First-principles data

[DFT (r2SCAN)] PaB6 (Pm-3m): maximum on-site magnetic moment = 0.73 μ_B, Js = 0.00 T, absolute spin polarisation at the Fermi level = 0.0 %, E(lowest non-FM order) − E(FM) = -27 meV per magnetic atom
[DFT (r2SCAN)] HoPd2Sn (Fm-3m): mass density = 10.85 g/cm^3, formation energy with respect to competing phases = 11 meV atom⁻¹, DOS at EF = 0.45 per eV per atom
[r²SCAN, for the best-conducting or the mean polarisation] Na2Sb (P-62m): photon energy for an interband contribution of 1 to the imaginary permittivity (light polarized along the best-conducting direction or polarization-averaged) = 0.33 eV, lowest plasmon excitation energy (polarization-averaged or polarized along the best-conducting direction) = 2.67 eV
[DFT (r2SCAN)] W2O3Br4 (C2/m): mass density = 5.65 g/cm^3, formation energy with respect to competing phases = 12 meV atom⁻¹, atomization energy per atom = 4.69 eV/atom, DOS at EF = 0.24 per eV per atom
[rev-vdW-DF2] K2NaZn3P3 (P-62m): average volume per atom = 23.2 A^3/atom
[r²SCAN+rVV10] fluorite-type lead fluoride: net magnetic moment μ = 0.00 μB per atom
[DFT (r2SCAN)] Li3Sn4 (Im-3m): average volume per atom = 21.4 A^3/atom
[r²SCAN+rVV10] Cs2GeI3Br (Cmc2_1): mass density = 4.30 g/cm^3, formation energy with respect to competing phases = 10 meV atom⁻¹, atomization energy per atom = 2.88 eV/atom
[DFT-PBEsol] LaTiN2 (P4/nmm): formation energy per atom = -1.59 eV/atom
[DFT (r2SCAN)] TlZnMoO4(OH) (Pnma): net magnetic moment μ = 0.00 μB per atom
[PBEsol with the coupling to phonons] CsCl-type LuPd (Pm-3m): γ = 3.30 mJ/(mol K²)
[r²SCAN+rVV10, averaged at 300 K] AgBiBr4 (Imma): average effective mass of holes = 2.20 m_e
[r²SCAN+rVV10] potassium germanium bromide (KGeBr3) (R3c): mass density = 3.45 g/cm^3, atomization energy per atom = 3.02 eV/atom
[HSE06+D3] Sc2CBr2 (P-3m1): formation energy per atom = -1.52 eV/atom
[DFT (r2SCAN)] indium(I) bromide (InBr) (Cmcm): r2SCAN high-frequency relative permittivity = 7.22; vs expt.: electronic permittivity = 6.5
[r²SCAN+rVV10] NaBe2As2 (Pnma): formation energy per atom = -0.31 eV/atom